DFT results

Within r2SCAN meta-GGA, cubic SiP2 is found to have a formation energy of -0.14 eV/atom. RuO4 (space group P-43n, No. 218) was studied in BSE on r²SCAN, where its linear dichroism of the O K edge equals 0.00 Mb and its depth of the O K edge's first peak under the conduction band by the Bethe-Salpeter equation equals 4.1 eV. Within r²SCAN+rVV10, K2NaCoF6 (space group Fm-3m, No. 225) is found to have a volume of 13.0 Å³/atom. Within r2SCAN meta-GGA, Nb4As3Se (space group P-6m2) is found to have a net magnetic moment of 0.00 μB/atom. Within r2SCAN meta-GGA, a (101) slab of HfCuSi (space group Pnma, No. 62) is found to have a work function of 4.58 eV. ZrCl2 (space group P63/mmc) was studied in r²SCAN+D4, where its formation energy equals -2.02 eV/atom. As measured, ZrCl2 (phase not stated) has a formation enthalpy of -502 kJ/mol (298.15 K). Within linear response in r²SCAN, Nb2RuB2 (space group P4/mnc, No. 128) is found to have an electron-phonon coupling λ of 0.60. GeIrSe (space group P21/c) was studied in r²SCAN+rVV10, where its bulk modulus equals 151 GPa. Within strained cells' stresses (r²SCAN+rVV10), LiAuGa2Te4 (space group I-42m) (temperature: 600, bands: hse06, carriers: electrons, doping: 19) is found to have a longitudinal modulus, as AMSET was given it of 66 GPa. A (121) slab of U8NbMo2Tc (space group Pmmm, No. 47) was studied in r²SCAN+rVV10, where its surface energy equals 2.51 J/m2. Within r2SCAN meta-GGA, ScZr3N4 (space group Pm-3m) is found to have a resistivity at 300 K of a square wire 8 nm wide in r2SCAN, with any correction for spin-orbit coupling of 20.2 μΩ cm, a Drude lifetime of the electrons at 300 K in r2SCAN, with any correction for spin-orbit coupling of 6.5 fs, a phonon-limited resistivity at 77 K by Ziman's formula in r2SCAN, with any correction for spin-orbit coupling of 0.96 μΩ cm, a plasma energy in r2SCAN, with any correction for spin-orbit coupling of 7.72 eV, a rise of the phonon-limited resistivity with temperature at 300 K in r2SCAN, with any correction for spin-orbit coupling of 0.446 % per K and a ratio of the highest to the lowest resistivity by direction in r2SCAN, with any correction for spin-orbit coupling of 1.00. ScS (space group P63/mmc, No. 194) was studied in r²SCAN+rVV10, where its least plasma energy over polarisations equals 3.55 eV, its ratio of the second-greatest to the greatest of the three principal plasma energies equals 0.75, its share of sunlight that a flat surface absorbs equals 49 %, its transmittance of daylight through a film 10 nm thick equals 60 %, its plasmonic quality −ε1/ε2 at 633 nm equals 0.67 and its reflectance at 633 nm equals 56 %.